Simulation summary

Calculations on HT-lithium cobaltate (element: O, hole: whole) with r2SCAN, with a whole hole yield an energy of the first inflection in the oxygen K-edge XANES in the full core-hole (FCH) approximation of 530.7 eV, an O K-edge first-peak energy with a full core hole of 531.1 eV, a cross-section σ at the first oxygen K-edge NEXAFS peak with a full 1s hole of 1.624 Mb and an energy of the strongest O K-edge peak (full core hole) of 531.1 eV.
Calculations on Ca4(O2)F6 [Cmmm, orthorhombic] (element: O, hole: whole) with r2SCAN, with a whole hole yield an energy of the first inflection in the oxygen K-edge XANES in the full core-hole (FCH) approximation of 530.5 eV, an O K-edge first-peak energy with a full core hole of 530.8 eV, a cross-section σ at the first oxygen K-edge NEXAFS peak with a full 1s hole of 3.295 Mb and an energy of the strongest O K-edge peak (full core hole) of 530.8 eV.